| crystal | space group | case | theory | remark | result |
|---|---|---|---|---|---|
| the reaction SiH2CH3* → SiHCH3* + H* on Ni/Si-terminated NiSi(010) (axes b < a < c) | - | - | r²SCAN+rVV10//rev-vdW-DF2 | not checked against measurements; a bond is so stretched that an adsorbate may be little more than its pieces | reaction energy E$_{rxn}$, non-interacting separate adsorbates -0.67 eV |
| the aqueous oxidation of the Si-Si bond of Si(SiH3)(OH)2-SiH3 (a cluster model of silicon) by H2O2 | - | 4 further explicit waters, etchant at 1 mol/L, an alternative to the lowest path found, multistep oxidation | r²SCAN-D4/SMD//B3LYP-D4 | this method missed its lab check | Gibbs energy of activation at 25 °C taken as the largest increase from the reactants or any preceding minimum 58.9 kJ mol⁻¹ |
| single Ni adatom at a densely packed step edge of Ir(100) | - | - | transition-state theory on RPBE with r²SCAN+rVV10's prefactor | the same calculation in r2SCAN+rVV10 missed its lab check on barriers; functionals disagree on its spin | single-path hop rate of a step-attached adatom along the step foot at 25 °C 9.8 s⁻¹; single-path hop rate of a step-attached adatom along the step foot at 100 °C 2400 s⁻¹; single-path hop rate of a step-attached adatom along the step foot at 250 °C 1.3e+06 s⁻¹; single-path hop rate of a step-attached adatom along the step foot at 400 °C 4.2e+07 s⁻¹ |
| alpha-aluminum(III) oxide | - | La$_\text{Al}$–Cu$_\text{i}$ pair, charge +3, spin 1, about C1 symmetry, nucleus: O with 1 Cu at 1.87 Å, 3 Al at 1.89 to 2.11 Å and 1 La at 2.53 Å, 1.87 Å from the atom with the most spin | hybrid DFT (HSE06) | - | N$_p$↑ − N$_p$↓ in the atom's PAW sphere 0.165 electrons |
| cubic MgZn$_3$Se$_4$ | P-43m | point defect Ir$_\text{Mg}$, ordered alloy | hybrid DFT (HSE06) | spin-orbit coupling matters here, and is left out; less sure for a partly filled d or f shell; a charge may not be stable; the host's gap may be too narrow | (2+/+) defect level above the top of the valence band 0.29 eV; (2+/+) defect level below the bottom of the conduction band 2.35 eV |
| cubic nickel disilicide | Fm-3m | C1 fluorite lattice, fully relaxed shear along [11-2] on the (111) plane | DFT (r2SCAN) | - | linear-elastic shear modulus 41 GPa |
| monoclinic indium gallium zinc oxide | P2/m | W$_\text{In}$–V$_\text{Zn}$ pair, Ga and Zn ordered in rows, charge 0, spin 1/2, on the In site with 6 O at a mean 2.19 Å, about C1 symmetry, nucleus: In with 6 O at 2.15 to 2.23 Å, 3.34 Å from the atom with the most spin | r²SCAN on HSE06 geometries | sensitive to the k-mesh; the isotropic part lacks core polarization | indium-115 isotropic HFC constant 540 MHz; axial hyperfine parameter b for indium-115 (with A∥ = a + 2b) 4.22 MHz |
| silicon oxycarbide (amorphous, 9 at% C, 0 at% H, model formula Si$_{42}$C$_{10}$O$_{64}$) | - | reaction Si-C + H2S → Si-SH + H-C of one molecule with one Si-C bond, one typical bond, r(Si–C) = 1.93 Å, CN(attacked Si) = 2 O + 2 C, CN(leaving C) = 4 Si, θ at C = 108°, 111°, 127° relative to the bond | rev-vdW-DF2 on r²SCAN+rVV10 geometries | barely checked against measurements; the glass is a bond-switching model; probably about 0.2 eV too low, to judge by coupled cluster on molecules | energy of the activated complex relative to the free gas and the bare glass 2.96 eV; ΔE‡ relative to the molecule's lowest minimum beside the bond 3.37 eV |